Simulation summary

amorphous Ga-Zn oxide (Ga:Zn = 1:5), O atom (bonded to 1 Ga and 3 Zn; 3.70 Å from the defect) at interstitial H (charge +1; as a hydroxyl; nearest metals Zn at 2.4 Å, Zn at 2.5 Å, Zn at 2.5 Å, Zn at 2.6 Å and Zn at 2.8 Å) | DFT (r2SCAN) (remark: not checked against measurements; a learned potential made the glass; includes a lasting rearrangement of the glass; without the cell's charged background, about 0.2 eV higher per unit of positive charge; with the core hole its sign may differ) | O 1s binding energy shift without final-state effects, relative to the O average in the defect-free film: 0.26 eV | initial-state O 1s core-level shift (CLS) from the same atom's binding energy in the pristine structure: 0.04 eV
amorphous-phase Ga2O3, O atom (bonded to 3 Ga; 3.87 Å from the defect) at interstitial H (charge -1; as H on metal; nearest metals Ga at 1.6 Å, Ga at 2.0 Å, Ga at 2.7 Å, Ga at 2.9 Å and Ga at 2.9 Å) | DFT (r2SCAN) (remark: not checked against measurements; a learned potential made the glass; usually not the lowest form at this charge; without the cell's charged background, about 0.2 eV higher per unit of positive charge; with the core hole its sign may differ) | O 1s binding energy shift without final-state effects, relative to the O average in the defect-free film: -0.47 eV | initial-state O 1s core-level shift (CLS) from the same atom's binding energy in the pristine structure: -0.04 eV
amorphous GaZnO_x (Ga/Zn = 5/1), O atom (bonded to 3 Ga; 2.30 Å from the defect) at interstitial H (charge +1; as a hydroxyl; nearest metals Ga at 2.3 Å, Ga at 2.3 Å, Ga at 2.5 Å, Ga at 3.3 Å and Ga at 3.3 Å) | DFT (r2SCAN) (remark: not checked against measurements; a learned potential made the glass; without the cell's charged background, about 0.2 eV higher per unit of positive charge; with the core hole its sign may differ) | O 1s binding energy shift without final-state effects, relative to the O average in the defect-free film: 0.01 eV | initial-state O 1s core-level shift (CLS) from the same atom's binding energy in the pristine structure: 0.16 eV
amorphous indium gallium zinc oxide with an atomic ratio of In:Ga:Zn = 2:1:2, O atom (bonded to 2 Ga and 2 Zn; 3.43 Å from the defect) at an O vacancy with one H 3.5 Å away (charge -1; as H on metal; the missing O was bonded to 2 In and 1 Zn; the metals nearest to the vacant site are In at 1.6 Å, Zn at 1.7 Å, Zn at 1.8 Å, In at 3.6 Å and Zn at 4.0 Å) | DFT (r2SCAN) (remark: not checked against measurements; a learned potential made the glass; metals trap two of the electrons, and in HSE06 such forms are almost never as stable as charge +1; without the cell's charged background, about 0.2 eV higher per unit of positive charge; with the core hole its sign may differ) | O 1s binding energy shift without final-state effects, relative to the O average in the defect-free film: 0.40 eV | initial-state O 1s core-level shift (CLS) from the same atom's binding energy in the pristine structure: 0.05 eV